Computed values

intermetallic Nb$_{5}$Ni, film with its surfaces parallel to the (010) planes, roughly 13 Å in thickness, a {110} face of the cubic parent, outermost niobium substituted with vanadium by PBEsol → density of states within about 0.2 eV of the Fermi energy 1.440 states/eV per atom
tetragonal lanthanum cobalt palladium phosphide LaCoPdP$_{2}$ (P4/nmm) by r2SCAN → unit cell dimension a 4.160 Å, unit cell dimension c 9.397 Å, density 7.478 g/cm3, nearest-neighbor distance averaged over all atoms 2.491 Å, minimum interatomic distance 2.282 Å
M'-LuTaO4 (P2/c), Hf substituting for Lu, 1 in 4 by r2SCAN+rVV10 → net magnetic moment of the simulation cell (spin only) 1 μ_B
monoclinic ordered GaAs$_{0.8}$Sb$_{0.2}$ (Cm), Pb-for-Ga substitution (PbGa) (site 2 of 5), on 1 of 15 sublattice sites by LAK (remark: doubtful: it includes the strain energy of another functional's geometry) → ΔE$_{sub}$ 1.64 eV
rutile-type iridium(IV) oxide by r2SCAN+SOC → density of states within about 0.4 eV of the Fermi energy 0.435 states/eV per atom
intermetallic Fe$_{3}$Sn, film with its surfaces parallel to the (10$\bar{1}$0) planes, thickness of about 9 Å, with substitution of the outermost Sn by Ga by HSE03 → net magnetic moment μ 2.10 Bohr magnetons per atom
orthorhombic Rb$_{2}$GeClIBr$_{2}$ (Immm) by PBEsol (remark: doubtful: the cell and its end members may not have kept one structure) → energy of mixing ΔE$_{mix}$ (reference states: Rb$_{2}$GeClBr$_{3}$ and Rb$_{2}$GeClI$_{3}$, both in space group Immm) 26.11 meV per atom
CsPb2F5 (I4/mmm), (100) surface, 7.1 Å film by PBEsol (remark: doubtful: the cell's symmetry or starting geometry may have kept it from a lower structure) → surface energy σ 0.34 J/m²
monoclinic yttrium zirconium selenide YZrSe$_{3}$ (P2$_{1}$/m) by r2SCAN → ΔH$_{f}$ -1.80 eV atom⁻¹
pyrite-type tin(IV) oxide (Pa$\bar{3}$), Y-for-Sn substitution (YSn), on 1 of 8 sublattice sites by PBEsol → ΔE$_{sub}$ -3.05 eV
Pt6Cu5Al (Cmmm), (010) surface, 17.6 Å film by HSE06 → calculated E$_{gap}$ 0.00 eV
tetragonal Y$_{2}$Sc$_{2}$Ge$_{2}$N (I4/mmm), neutral C interstitial (C$_{i}$), 35-atom simulation cell, with respect to the elemental phases by WC (remark: doubtful: it includes the strain energy of another functional's geometry) → E$_{form}$ 0.97 eV
tetragonal BiOBr (P4/nmm), sheet, 1 layer by rev-vdW-DF2 → calculated lowest direct bandgap 2.848 eV; vs measured: bulk BiOBr (P4/nmm): smallest direct gap = 3.0 eV (293 K, optical absorption)
HfZr2TiS8 (Pm), sheet, 2 layers by rVV10 → CBM depth below vacuum 5.74 eV
triclinic AlGa$_{4}$N$_{3}$As$_{2}$ (P1) by PBE0 → calculated E$_{gap}$ 2.30 eV
rhombohedral ZrTeHI (R3m) by rVV10 (remark: without LO-TO splitting) → highest-frequency Γ mode without LO–TO splitting 881 cm⁻¹